fluorinated MgO(111), with 13.1 bridging F per nm², surface Mg atom (bonded to 3 F and 2 O, and to O of the adsorbate; 0.6 Å below the adsorbate-free surface's top heavy atom; one of 3 alike) beside adsorbed atomic O, coverage 1.09 per nm²; r2SCAN ΔSCF on r2SCAN+rVV10 geometries (remark: its lab check passed, but had no case like this; its calibration, in a metal, may not carry over; a bond of the surface opens); magnesium 2p3/2 ionisation energy referred to the adsorbate-free surface's vacuum level after calibration against a single measured line: 56.95 eV